DFT results

When a surface Hf atom (bonded to 6 O, and to Br of the adsorbate; 1.5 Å below the adsorbate-free surface's top heavy atom) beside the adsorbed product of the step O-HfBr3* + H2O → O-HfBr2(OH)* + HBr (earlier: HfBr4 binds at O-H and loses Br as HBr) on hydroxylated monoclinic HfO2(-111), with 2.3 terminal OH and 2.3 bridging OH per nm² (coverage 0.76 per nm²) is calculated with r²SCAN+rVV10 (remark: the product may have lower forms), the shortest Hf–O bond is 2.04 Å, the maximum Hf–O bond length is 2.41 Å and the d(Hf–Br_ads) is 2.90 Å.